When YRu2P2 (I4/mmm) is calculated with DFT-LDA, the magnetic moment is 0.0 μ_B/atom. We ran r2SCAN meta-GGA on Ge: germanium with 1 O, 2 P and 1 H added, and 2 Ge removed, in charge state +1, structure 9363b9 and found that its energy relative to the starting structure is 0.23 eV. When the (001) Os2BaP2 surface (I4/mmm) (another cut) is calculated with GGA-PBE, the specific surface energy is 0.9 J/m^2. When double perovskite TaScSr2O6 (P21/c) is calculated with r2SCAN meta-GGA, the E_f is -3.5 eV/atom.